DFT results

DFT (LDA) run on Ga3AlN4 (space group Cm), +3% biaxial strain in the (100) plane finished: hole mass (harmonic mean over directions) = 0.467 m_e, energy relative to the unstrained cell = 26.11 meV/atom, mean in-plane stress, positive in tension = 12.10 GPa
vdW-DF-cx run on Cd5Zn3SSe7 (space group R3m) finished: hole mass (harmonic mean over directions) = 0.275 m_e
RPBE+D3 run on BiSbSeTe2, freestanding sheet, in-plane uniaxial ε = +3.2%, ⊥ shortest lattice translation, other dimensions kept constant finished: hole mass (harmonic mean over directions) = 0.522 m_e, energy relative to the unstrained cell = 6.142 meV/atom, uniaxial stress, positive in tension = 2.005 N/m
DFT-PBEsol run on ordered Hf0.5Zr0.5O2 (space group Pc), under an applied pressure of 2.5 GPa (remark: doubtful) finished: hole mass (harmonic mean over directions) = 3.137 m_e
DFT-PBE run on Pb2HfZrO6 (space group R3m), at 6 GPa finished: hole mass (harmonic mean over directions) = 0.765 m_e
rSCAN run on Ti2Si3C5 (space group R3m), (0001) plane strained biaxially by +2.4% finished: hole mass (harmonic mean over directions) = 2.139 m_e
mBJ run on alpha-NaH2N (space group Fddd) (remark: doubtful) finished: hole mass (harmonic mean over directions) = 3.572 m_e
DFT-PBE run on W3TeO12 (space group Pmmm) (remark: doubtful) finished: hole mass (harmonic mean over directions) = 1.586 m_e
DFT-PBE run on NiSnV2O8 (space group C2/m) (remark: doubtful) finished: hole mass (harmonic mean over directions) = 7.672 m_e
DFT-PBEsol run on Li2SbBiO6 (space group R3) (remark: doubtful) finished: hole mass (harmonic mean over directions) = 3.384 m_e
optB86b-vdW run on LaYAl2O6 (space group I-42m) finished: hole mass (harmonic mean over directions) = 1.091 m_e
DFT (LDA) run on Ga6Se5S (space group Cm) finished: hole mass (harmonic mean over directions) = 0.242 m_e
DFT-r2SCAN run on Ga2AlP2Sb (space group P3m1) (remark: doubtful: the gap is so narrow that the bands may be inverted) finished: hole mass (harmonic mean over directions) = 0.173 m_e
PBE+D3(BJ) run on WMoS2Se2 (space group Pm), (001) plane strained biaxially by -1% finished: hole mass (harmonic mean over directions) = 0.892 m_e, energy relative to the unstrained cell = 3.188 meV/atom, mean in-plane stress, positive in tension = -2.639 GPa
DFT-PBE run on Mg2GeSnO6 (space group Cc) finished: hole mass (harmonic mean over directions) = 5.039 m_e
DFT-PBEsol run on 4H-SiC (space group P63mc) finished: hole mass (harmonic mean over directions) = 0.613 m_e [experiment: hole mass = 1 m_e (4H, 300 K)]